{"compound": "Sc2RuIn", "space_group": "P4/mmm", "method": "PBEsol + Boltzmann transport", "remark": "the same calculation in r2SCAN missed its lab check", "a-axis phonon-limited resistivity at 295 K [μΩ·cm]": 17.1, "c-axis phonon-limited resistivity at 295 K [μΩ·cm]": 9.65, "orientationally averaged phonon-limited resistivity at 295 K [μΩ·cm]": 13.6}
{"compound": "gas-phase ligand exchange Si(CH3)3(N(CH3)2) + Zn(C2H5)2 → Si(CH2CH3)(CH3)3 + Zn(N(CH3)2)(C2H5)", "method": "PBE0-D3(BJ)//ωB97X-D3(BJ)", "remark": "not checked against measurements", "enthalpy of activation at 298 K (singlet pathway, from separated reactants) [kJ/mol]": 121.0}
{"compound": "model SiOCH: methylated a-SiO2, 2.8 Si-CH3 nm⁻², 1.4 OH nm⁻²", "system": "reaction OH* + PhCOOH → C7H5O2* + H2O (PhCOOH = benzoic acid), A = 1.45 nm² per cell", "method": "rev-vdW-DF2//r2SCAN+rVV10", "remark": "r2SCAN+rVV10 missed its lab check on barriers; one patch of a glass that a learned potential made; the slab may have a lower form", "activation energy from the adsorbed state [eV]": 1.03, "transition-state energy relative to the separated reactants [eV]": 0.22}
{"compound": "bare Mo(110) versus amorphous SiO2 with 4.1 OH per nm²", "system": "initial uptake of MoCl5 after the inhibitor acetone (100 Pa; a layer with a one-molecule gap in each cell wherever it stays), precursor at 10 Pa", "method": "transition-state theory on rev-vdW-DF2//r2SCAN+rVV10 (no better than guessing on published processes)", "remark": "this method missed its lab check on sticking probabilities; first steps on ideal surfaces, not a film's selectivity; one patch of a glass that a learned potential made; the slab has a lower form; this approach missed its lab check on selectivity; uptake on Mo(110) is rough; uptake on SiO2 may be too low", "log10 of the ratio of the uptake rate on Mo(110) to that on SiO2 at 250 °C": 2.0, "log10 of the ratio of the uptake rate on Mo(110) to that on SiO2 at 400 °C": 2.5, "log10 of the ratio of the uptake rate on Mo(110) to that on SiO2 at 550 °C": 2.8}
{"compound": "oxygen vacancy with incorporated hydrogen near the interface between amorphous HfO2 and the amorphous InGaZn4O7 beneath it", "system": "a-InGaZn4O7 side of interface 1, d = 6.7 Å", "method": "HISS", "remark": "one site in one model; shallow levels aren't counted; the passivant doesn't stay bonded at the defect; includes a wider rearrangement of the stack; its depth differs with its charge", "equilibrium trap charge state with E_F at E_v of a-InGaZn4O7 [e]": 3, "charge state of lowest formation energy at the conduction band minimum of amorphous InGaZn4O7 [e]": 1}
{"compound": "pristine TiN(100)", "system": "reaction Ru(chd)(CO)3 → C9H7O3Ru* + H* (by C-H scission, on the surface's metal atoms; Ru(chd)(CO)3 = tricarbonyl(1,3-cyclohexadiene)ruthenium) at a full inhibitor layer of butanethiol (bound by BuSH → C4H9S* + ½ H2; 5.6 per nm²), A = 1.78 nm² per cell", "method": "r2SCAN+rVV10", "remark": "not checked against measurements; from a constrained structure, not a true saddle; the inhibitors move aside, over an unknown barrier; the reference layer relaxed to a lower form", "transition-state energy relative to the separated reactants [eV]": 5.10, "TS energy on the inhibited surface relative to that on the uninhibited surface, each at its best site [eV]": 5.45}
{"compound": "the gas-phase reaction SiF3(OH) → SiF3 + OH", "method": "PBE0-D3(BJ)", "interatomic distance from silicon to the oxygen atom of the leaving ligand in the reactant [Å]": 1.604, "total bond order to the leaving ligand (Wiberg-Mayer analysis)": 0.84, "relaxed force constant (1/compliance constant) of the scissile bond [N/m]": 560, "Bader charge of the leaving ligand in the reactant [e]": -0.80, "vertical bond dissociation energy, electronic energy only [kJ/mol]": 569}
{"compound": "pristine MgO(100)", "system": "C atom (in C2H3O2; bonded to 2 O and C) of reacted acetic acid (split into C2H3O2 (on Mg) and H (on O)), at a coverage of 0.71/nm²", "method": "PBEsol ΔSCF on r2SCAN+rVV10 geometries", "remark": "other products may be lower; less sure, as electrons probably drifted into a level that the hole pulls down", "E_B(C 1s) (adsorbate-free surface E_vac = 0, calibrated to one experimental line) [eV]": 292.76}